DFT results

Formula & Symmetry & System & Functional & Computed E$_{g}$ [eV] \\
\hline
monoclinic K$_{2}$CuAuCl$_{6}$ & C2/m & - & HSEsol & 1.51 \\
monoclinic Hg$_{3}$Au$_{2}$S$_{4}$ & C2/c & - & r2SCAN+rVV10 & 1.70 \\
tetragonal U$_{4}$As$_{3}$S$_{5}$ & P$\bar{4}$2m & - & r²SCAN & 0.00 \\
orthorhombic BaGd$_{2}$O$_{4}$ & Pnma & - & HSE & 4.71 \\
orthorhombic K$_{2}$CuP & Cmcm & - & HSEsol & 1.84 \\
monoclinic La$_{3}$SbSe$_{3}$ & C2 & - & HSE & 0.85 \\
triclinic CaP$_{3}$ & P$\bar{1}$ & - & HSE & 0.30 \\
cubic Laves phase ZrMn$_{2}$ & - & no spin & GGA-PBE & 0.00 \\